First-principles data

compound; space group; functional; volume per atom [Å^3/atom]
K₂GeSeTe; P2₁/m; PET-MAD-S 1.6 (machine-learned potential); 35.9